Simulation summary

SnSSe [C2/m, no. 12]
functional: rev-vdW-DF2
formation energy: -0.42 eV per atom

SnMo₂S₄Te₂ [P3m1, no. 156]
functional: rev-vdW-DF2
formation energy: -0.42 eV per atom